Computed values

According to transition-state theory on optB88-vdW//r2SCAN+rVV10, the reaction O-H* + CoCp2 → O-Co(C5H5)* + CpH (CoCp2 = bis(cyclopentadienyl)cobalt) at a full inhibitor layer of (dimethylamino)trimethylsilane (bound by SiMe3(NMe2) + H* → SiC3H9* + C2H7N; 2.8 per nm²) on a-SiO2 (4.1 OH/nm²) (1.45 nm² cell, gas at 10 Pa) (remark: not checked against measurements; a higher saddle may lie on the way; a spectator ligand has slipped on or left its metal; from a constrained structure, not a true saddle; one patch of a glass that a learned potential made; the slab has a lower form; with estimated vibrations) has a log10 of the net turnover frequency in s⁻¹ at 150 °C, neglecting competing reactions of -27.0, a log10 of the net turnover frequency in s⁻¹ at 250 °C, neglecting competing reactions of -21.9 and a log10 of the net turnover frequency in s⁻¹ at 350 °C, neglecting competing reactions of -18.4.